| Compound | Symmetry | System | Method | Remark | Result |
|---|---|---|---|---|---|
| Bi6Te3S5 | No. 8 | - | DFT-LDA | doubtful: it includes the strain energy of another functional's geometry | ΔEf -0.27 eV per atom |
| Sc6AsS5(010) surface | No. 12 | film 11.0 angstroms in thickness | r²SCAN | - | workfunction 2.83 eV |
| Ti2AsPSe8 | C2/m | - | rev-vdW-DF2 | - | atomic volume 22.4 A^3/atom |
| Rb3MgH5 | I4/mcm | Au substituting for Mg, 1 in 4 | HSE | doubtful: it includes the strain energy of another functional's geometry | energy of substitution 1.11 eV |
| Sc2Ru3Al | No. 65 | - | HSE | - | DOS near EF (about ±0.2 eV) 0.536 states/eV per atom |
| SbTe | No. 164 | Ta substituting for Sb (Ta_Sb) (site 1 of 3), 1 of 18 replaced | DFT-LDA | doubtful: the moment doesn't fit the electron count, so bands are partly filled on this k-mesh | calculated highest occupied to lowest unoccupied eigenvalue gap 0.000 eV |
| PtAg3HgCu3 | No. 47 | - | r²SCAN | - | atomic volume 15.3 A^3/atom |
| Rh2AgSn4(10-11) surface | No. 166 | film 7.3 angstroms in thickness | PET-MAD-S 1.6 (machine-learned potential) | - | surface energy σ 0.85 J m-2 |
| Sc5Pt4Zn | No. 123 | - | r²SCAN+rVV10 | - | ΔEf -1.14 eV per atom |
| Ba5Ta4O15 | P-3m1 | P substituting for O (site 1 of 3), 1 in 15 | DFT-LDA | doubtful: it includes the strain energy of another functional's geometry | energy of substitution 7.49 eV |
| Mn3Fe5Co | No. 44 | - | GGA-PBEsol | - | DOS near EF (about ±0.4 eV) 1.239 states/eV per atom; degree of spin polarisation around EF 34.32 %; maximum local spin moment 2.035 Bohr magnetons |
| Nb2MoZn | No. 123 | Cu substituting for Zn (Cu_Zn), 25% Cu-doped | BEEF-vdW | - | DOS near EF (about ±0.4 eV) 0.619 states/eV per atom |
| Au2AgIn(100) surface | No. 119 | film 8.2 angstroms in thickness | HSE | - | calculated E_gap 0.00 eV |
| PuRh3 | Pm-3m | (111) surface, 9.1 Å film | LDA (VWN) | - | DOS near EF (about ±0.2 eV) 4.520 states/eV per atom |
| Ba2ZrTiO6 | P4mm | Nb substituting for Zr, 1 in 4 | DD-PBE0 | doubtful: the run may have ended in a false, metastable or unconverged electronic or spin state | net μ_spin per cell 0.250 Bohr magnetons; maximum local spin moment 0.057 Bohr magnetons |
| Heusler FeCo2Ga | - | Pt substituting for Ga (Pt_Ga), 1 of 8 replaced | r²SCAN+rVV10 | - | energy of substitution 0.92 eV |